formula & system & functional & remark & activation barrier (from the adsorbed state) [eV] & transition-state energy (relative to the separated reactants) [eV] & reverse barrier [eV] & overall barrier (largest rise from any state to a later one) [eV] \\
\hline
a-SiO$_{2}$ with 4.1 F atoms/nm² & etch step (*O)2SiF2 + ClF3(g) → (*O)SiF3 + *OClF2 (ClF3 breaking the Si-O back bond), at the silicon atom that originally has 1.56 and 1.58 Å Si-F bonds and 1.60 and 1.61 Å Si-O bonds, losing the 1.61 Å bond, 1.45 nm² per cell & HSE06-D3(BJ)//r2SCAN+rVV10 with a CCSD(T) cluster correction & r2SCAN+rVV10 missed its lab check on barriers; a lower path may exist; one patch of a glass that a learned potential made; one site of one small amorphous model; the surface is metastable, as it has a lower form & 1.09 & 0.71 & 0.89 & 1.09 \\